DFT results

hybrid DFT (HSE06) gives a neutral Ge vacancy (site 3 of 3) in Si6CGe5 (space group P1, triclinic) (36-atom supercell, referenced to the pure elements) (remark: doubtful: it includes the strain energy of another functional's geometry) a formation energy E_f of 2.8 eV.

revTPSS predicts that neutral H in an interstitial position in SnGe2STe2 (space group Pm, monoclinic) (24-atom supercell) has a calculated widest band gap in the vicinity of the Fermi level of 0.753 eV and a calculated occupied-unoccupied gap of 0.000 eV.

TASK gives a substitutional Bi impurity at the Ca site in CaLa2Se4 (space group P2/m, monoclinic) (site fraction 1/4) (remark: doubtful) a cell spin magnetic moment of 0.999 μ_B and a largest atomic spin magnetic moment of 0.341 μ_B.

hybrid DFT (HSE06) predicts that Ga2AlAs3 (space group P31m, trigonal) has a calculated band gap E_g of 1.5 eV.

HSEsol+SOC predicts that Ti2NbRh3 (space group P4/mmm, tetragonal) has a calculated band gap E_g of 0.0 eV.

DFT (PBEsol) gives KFeAs (space group P4/nmm, tetragonal) an a of 3.845 Å, a c-axis length of 10.30 Å, a density of 3.705 g cm⁻³, a mean nearest-neighbour distance of 2.613 Å and a min. internuclear distance of 2.301 Å.

DFT (PBEsol) predicts that ordered CaIrGe0.5Si0.5 (space group P4mm, tetragonal) has a density of states within about 0.4 eV of the Fermi energy of 0.482 states/eV per atom.

MACE-MPA-0 (machine-learned potential) predicts that Ti2TaNi(110) surface (space group P4/mmm, tetragonal) (8.4 Å slab) has a surface energy σ of 1.9 J m-2.

DFT-LDA gives C substituting for P (site 3 of 3) in InAl3P3As (space group Pmm2) (1 in 12) a substitution energy E_sub of 2.7 eV.

r²SCAN+D3(BJ) gives aluminium diboride(11-20) surface (space group P6/mmm, hexagonal) (4.5 Å slab) a density of states within about 0.2 eV of the Fermi energy of 0.298 states/eV per atom.

r²SCAN+rVV10 predicts that stannic oxide(001) surface (space group Fd-3m, cubic) (8.9 Å slab) has a calculated band gap E_g of 1.6 eV. Experimentally, SnO2 (phase not stated) has a band gap of 3.5 eV (approximate value, undoped n-type).

mTASK gives Cs2PdTe2(010) surface (space group Immm, orthorhombic) (16.4 Å slab) an ionization potential (IP) of 3.6 eV.

SCAN+rVV10 gives V2TiMoS8 (space group Pmm2, orthorhombic) a density of states within about 0.4 eV of the Fermi energy of 0.360 states/eV per atom, a near-E_F spin polarization of 21.87 % and a largest atomic spin magnetic moment of 0.921 μ_B.

DFT (PBEsol) predicts that a neutral Ag-on-Cu antisite (site 2 of 2) in AgCu2BiF8 (space group I-4) (24-atom cell) has a calculated widest band gap in the vicinity of the Fermi level of 2.876 eV and a calculated occupied-unoccupied gap of 0.023 eV.

hybrid DFT (HSE06) gives La2NiCuO6(11-20) surface (space group R-3, rhombohedral) (5.4 Å slab) (remark: doubtful) a calculated band gap E_g of 1.0 eV.

DFT (PBEsol) gives neutral Cu in an interstitial position in FeTeO3F (space group P2_1/c, monoclinic) (48-atom supercell, referenced to the pure elements) (remark: not the ground state) a formation energy E_f of 0.9 eV.

hybrid DFT (HSE06) predicts that the (001) face of lisiguangite (CuPtBiS3) (18.7 Å slab) has a mean nearest-neighbour distance of 2.349 Å, a slab thickness between the outermost nuclei of 17.07 Å and a min. internuclear distance of 2.224 Å.

hybrid DFT (HSE06) predicts that RbYTl2I6 (space group R3, rhombohedral) has a V/N of 50 Å³ per atom.

DFT (r2SCAN) predicts that Ti3Ga (space group Pm-3m, cubic) has an a of 4.007 Å, a density of 5.507 g cm⁻³, a mean nearest-neighbour distance of 2.833 Å and a min. internuclear distance of 2.833 Å.

HSE03 gives Si substituting for Ga in TiNb6Ga (space group Amm2) (1 in 4) a density of states within about 0.4 eV of the Fermi energy of 0.907 states/eV per atom.

DFT (r2SCAN) predicts that Re substituting for Al in zinc-blende AlAs (space group F-43m) (1 in 27) has an a of 5.679 Å, a doped-site bond distance d_avg, averaged over the 4 nearest neighbours of 2.417 Å and a ΔV_atom/V_atom of 0.034 %.

hybrid DFT (HSE06) predicts that Sr8Ca (space group I4/mmm, tetragonal) has a density of states within about 0.2 eV of the Fermi energy of 1.085 states/eV per atom.

hybrid DFT (HSE06) predicts that the (110) surface of Mg4ZnIn5 (space group P4/mmm) (4.5 Å film) (remark: doubtful) has a work function φ of 4.0 eV.

DFT (r2SCAN) gives In2AlAs3 (space group C2) a calculated minimum direct energy gap of 0.837 eV.

DFT (r2SCAN) gives TiNb2Mo(110) surface (space group Fm-3m, cubic) (9.1 Å slab) a work function φ of 4.5 eV.

PBEsol+DMFT gives a neutral Ga vacancy (site 1 of 4) in Ti3Ga5 (space group Pmmm, orthorhombic) (32-atom supercell) a maximum long-time d-shell magnetic moment in the paramagnetic phase of 0.343 μ_B and a largest instantaneous d-electron local moment of 1.650 μ_B.

hybrid DFT (HSE06) predicts that TiPd2Au4 (space group C2/m, monoclinic) (remark: doubtful: it includes the strain energy of another functional's geometry) has an E_form of -0.4 eV per atom.

DFT (r2SCAN) predicts that Zr2MoRh (space group Fm-3m) has a calculated band gap E_g of 0.0 eV.

PET-OMat-S (machine-learned potential) predicts that Li substituting for Zn in NbIrZn (space group P-62m) (1 in 9) has a substitution energy E_sub of 0.5 eV.

DFT (PBEsol) predicts that MnPdGa2 (space group P4/mmm) has a density of states within about 0.2 eV of the Fermi energy of 0.439 states/eV per atom, a mean magnitude of the group velocity on the Fermi surface of 4.622 10⁵ m/s, a near-E_F spin polarization of -37.03 %, a shear modulus (VRH average) of 61.10 GPa, a modulus of elasticity (Hill average) of 162.2 GPa and a second-order elastic constant C11 of 274.3 GPa.

DFT (r2SCAN) predicts that BaLaNi2As2(11-20) surface (space group P-3m1, trigonal) (6.2 Å slab) has a calculated band gap E_g of 0.0 eV.

BEEF-vdW predicts that a neutral Nb vacancy (site 2 of 4) in ordered NbAs0.5P0.5 (space group C2, monoclinic) (36-atom supercell, referenced to the pure elements) (remark: doubtful: it includes the strain energy of another functional's geometry) has a formation energy E_f of 4.0 eV.